* InGaSe3 (space group C2/m, monoclinic), freestanding sheet, N = 2 layers: r²SCAN (remark: doubtful) harmonic mean of the directional hole effective masses 1.756 m₀
* NiZnGa (space group P42/mmc, tetragonal), neutral zinc antisite on the nickel site, 24-site supercell: HSE12s density of states N(E) averaged over approximately E_F ± 0.4 eV 0.266 states/eV per atom
* (100) K5AuCl4 surface (space group C2/m, monoclinic), 12.9 Å thick: LDA calculated minimum direct band gap 3.054 eV
* SrMoF6 (space group Fm-3m, cubic): r²SCAN (remark: doubtful: the average over energy may be far from the value at the Fermi level itself, and can even change the other way) density of states N(E) averaged over approximately E_F ± 0.4 eV 0.519 states/eV per atom
* (11-20) CaAuAs surface (space group P-6m2, hexagonal), 6.5 Å thick: r²SCAN+rVV10+SOC (remark: doubtful: the k-mesh, or the interpolation on it, may be too coarse) density of states N(E) averaged over approximately E_F ± 0.2 eV 0.222 states/eV per atom
* Ge3SiO8 (space group C2), neutral O interstitial, 24-atom cell: HSE06@PBE calculated largest E_g near the Fermi energy 5.001 eV, calculated gap between the highest occupied and lowest unoccupied levels 5.001 eV
* Na2TlPO4 (space group I-42m): HSE cell volume per atom 14.8 Å3/atom
* Fe4PtNi (space group Pmmm): HSE net magnetization 2.23 μ_B/atom